Calculations on Hg5S2Te3 in I-4m2 with GGA-PBEsol yield a ΔE<sub>f</sub> of -0.13 eV/atom. Calculations on BaO<sub>6</sub>Pb<sub>5</sub> in C2/m, #12 with HSE06 hybrid DFT yield a conduction-band effective mass of 0.31 m0. With rev-vdW-DF2, we obtain for N2O in Pnma (+2.25% shear strain between [001] and [100]) (remark: doubtful) a m<sub>h</sub>* (harmonic average over directions) of 7.544 m0. Calculations on LiNaO<sub>6</sub>TeTi in R3, #146 with GGA-PBEsol yield a ΔE<sub>f</sub> of -2.07 eV/atom. With HSE06+D3, we obtain for C<sub>4</sub>H<sub>4</sub>Cl<sub>2</sub> in P-1, #2 (under 6 GPa) an atomic volume of 10.2 Å^3/atom. Calculations on CoCu<sub>3</sub>Pt<sub>2</sub> in Pmmm, #47 (ε<sub>biax</sub> = +1% in the (001) plane) with DFT-LDA (remark: doubtful) yield a MAE (positive for easy axis) of 0.080 meV/atom and a MAE per unit volume (positive for easy-axis anisotropy) of 1.039 MJ/m³. With HSE06 hybrid DFT, we obtain for Ni2FeCo in I-4m2 (remark: doubtful: it includes the strain energy of another functional's geometry) a ΔE<sub>f</sub> of -0.10 eV/atom. With PBEsol+SOC, we obtain for BrCs<sub>2</sub>F<sub>6</sub>Fe in I4/mmm, #139 (uniaxial strain ε = -2.4% along [110]) a calculated energy band gap of 0.15 eV. With r2SCAN meta-GGA, we obtain for Ag<sub>3</sub>Cu<sub>2</sub>Pd<sub>2</sub> in Cm, #8 an electronic density of states near the Fermi level (within about 0.2 eV) of 0.277 states/eV per atom. Calculations on Sc4AuHgC2 in P-6m2, hexagonal with GGA-PBEsol yield an atomic volume of 16.9 Å^3/atom. With GGA-PBEsol, we obtain for Co<sub>3</sub>FePd in Imm2, #44 an electronic density of states near the Fermi level (within about 0.2 eV) of 0.964 states/eV per atom, a DOS spin polarization near E<sub>F</sub> of -67.36 % and a largest on-site spin moment of 2.599 μ_B. Calculations on FeGe<sub>2</sub>Nb in Pmmn, #59 (udud magnetic order) with r2SCAN meta-GGA (remark: doubtful) yield an energy difference E − E(ferromagnetic start) of 538.3 meV per Fe atom.